Computed values

formula  symmetry  case  theory  remark  result
Sc₂YAlN₄  Cm  -  PBEsol  doubtful: it relaxed to a cell whose proportions differ from the given one's by over 8%  energy of formation -1.7 eV/atom
Ta2NbW2Mo4  C2/m  -  PET-OMAD-S (machine-learned potential)  -  shear modulus (Hill average) 86.50 GPa; Young's modulus (Hill average) 231.3 GPa; Poisson's ratio (Hill average) 0.337; longitudinal speed of sound in a polycrystal 5.046 km/s; transverse speed of sound in a polycrystal 2.501 km/s; elastic Debye temperature 331.0 K
Ta2Ni5Pd5  Pmmm  -1% uniaxial strain along [010]  PET-OMat-S (machine-learned potential)  -  volume 14 Å³/atom
Pb₅Hg₂Se₂Te₅  R3m  -  HSE06  -  theoretical band gap 0.4 eV